Calculated properties

NaCa₂Rh₂H₉ (P3̄m1)
functional: r2SCAN
intrinsic resistivity at 300 K: 36 μΩ·cm

CaNbB₄ (P6/mmm)
functional: r2SCAN
intrinsic resistivity at 300 K: 20 μΩ·cm

ScCuBeP2 (P3m1)
functional: PBEsol
intrinsic resistivity at 300 K: 50 μΩ·cm

KCu4S3 (P4/mmm)
functional: r2SCAN
intrinsic resistivity at 300 K: 83 μΩ·cm
experimental value: resistivity = 250 μΩ cm (298 K)

K₃Ca₂Cu₂ (P6̄m2)
functional: r2SCAN
intrinsic resistivity at 300 K: 7 μΩ·cm

Pd2AuIn (I4/mmm)
functional: r2SCAN
intrinsic resistivity at 300 K: 4 μΩ·cm

TaTc (Pm3̄m)
functional: r2SCAN
intrinsic resistivity at 300 K: 4 μΩ·cm

CsCl-type LiPd (Pm-3m)
functional: r2SCAN
intrinsic resistivity at 300 K: 3 μΩ·cm

S-MgCuAl₂
functional: PBEsol
intrinsic resistivity at 300 K: 6 μΩ·cm

SrPd₂Ag₃ (Cmmm)
functional: PBEsol
intrinsic resistivity at 300 K: 7 μΩ·cm

LuIn₃ (Pm3̄m)
functional: r2SCAN
intrinsic resistivity at 300 K: 12 μΩ·cm
experimental value: resistivity = 13.6 μΩ cm (AuCu3 type, single crystal, 300 K, four-probe dc)

NaHfZrTe₃ (R3m)
functional: PBEsol
intrinsic resistivity at 300 K: 80 μΩ·cm